Cu7P (space group Fm-3m, No. 225)
functional: GGA-PBEsol
N(E) within ~0.4 eV of EF: 0.289 states/eV per atom

Y3InN2 (space group P63/mmc)
functional: HSE12
N(E) within ~0.4 eV of EF: 0.260 states/eV per atom

ScPt2Zn (space group P63/mmc, No. 194), point defect Sc_i×, 32-atom supercell
functional: GGA-PBEsol
N(E) within ~0.4 eV of EF: 0.411 states/eV per atom

AlB2N2P (space group P3m1, No. 156), point defect C_P (3-fold site), x_C = 12.5%
functional: rVV10
remark: doubtful: the k-mesh, or the interpolation on it, may be too coarse
N(E) within ~0.4 eV of EF: 0.088 states/eV per atom

TaAlCu4 (space group F-43m)
functional: GGA-PBEsol
N(E) within ~0.4 eV of EF: 0.709 states/eV per atom

CoPdNi6 (space group Cmmm), Cu substituting for Ni (site 3 of 3), 1 in 24
functional: GGA-PBEsol
N(E) within ~0.4 eV of EF: 1.375 states/eV per atom
spin polarization ratio near the Fermi energy: -64.28 %
total magnetization of the cell: 22.67 μ_B
largest local spin magnetic moment μ_spin: 1.817 μ_B

CrAu5 (space group Cmmm)
functional: BEEF-vdW
N(E) within ~0.4 eV of EF: 0.363 states/eV per atom
largest local spin magnetic moment μ_spin: 3.684 μ_B

Ba3Au4 (space group R-3, No. 148), point defect Pt_Au (site 1 of 3), 1-in-16 replacement
functional: r²SCAN
N(E) within ~0.4 eV of EF: 0.517 states/eV per atom

Ti5RhPd4 (space group P4/mmm, No. 123)
functional: r2SCAN+SOC
N(E) within ~0.4 eV of EF: 1.145 states/eV per atom

MoRh2 (space group Pnma)
functional: BEEF-vdW
N(E) within ~0.4 eV of EF: 0.720 states/eV per atom

Hf6PdAs2 (space group P31m), Zr substituting for Hf (4-fold site), 1 in 18
functional: rev-vdW-DF2
N(E) within ~0.4 eV of EF: 0.630 states/eV per atom

VNi2Al3 (space group P4/mmm, No. 123), point defect Va_Al× (13-fold site), 24-atom supercell
functional: LDA
N(E) within ~0.4 eV of EF: 0.624 states/eV per atom